Simulation summary

According to LAK + Landauer transport, interstitial O at the Σ7 (321)[-111] symmetric tilt grain boundary in CsCl-type RuAl (segregant areal density 3.0 nm^-2) (remark: the same calculation in r2SCAN missed its lab check on pure metals' clean boundaries; may not be converged) has a Δγ$_{GB}$ (specific resistance change from the clean GB) of 0.030 fΩ m², a resistance–area product (RA) of 1.21 fΩ m², an average electron reflection coefficient of 62.3 % and an area-normalised Landauer conductance, G/A of 0.5146 ×10¹⁵ S/m².
At the PBEsol + Landauer transport level, C_i at the asymmetric Σ17 61.9° (1 $\bar{5}$ 5)/($\bar{7}$ $\bar{1}$ 1) GB in fluorite CoSi$_2$ (site no. 56 of 107 in order of increasing energy from a machine-learning potential, 0.99 solutes per nm²) (remark: the same calculation in r2SCAN missed its lab check on pure metals' clean boundaries; may depend on the cell's size; may not be converged) shows a Δγ$_{GB}$ (specific resistance change from the clean GB) of 0 fΩ m², a resistance–area product (RA) of 2.86 fΩ m², a R̄ (incident from (1 $\bar{5}$ 5) grain) of 69.8 %, a R̄ (incident from ($\bar{7}$ $\bar{1}$ 1) grain) of 69.6 % and an area-normalised Landauer conductance, G/A of 0.2436 ×10¹⁵ S/m².